r²SCAN+rVV10 gives a free-standing (001) slab of polar orthorhombic (Pca21) HfO2 with 8 cation layers (polar axis: c, in-plane lattice: relaxed, areas: as cut, surfaces: bare, face labels: by as-cut polarization) (remark: this method missed its lab check; the film left that phase as it relaxed, and what it became depends on the search) a cation interlayer relaxation Δd_7,8 vs. bulk (counted from the P+ surface) of 3.8 %.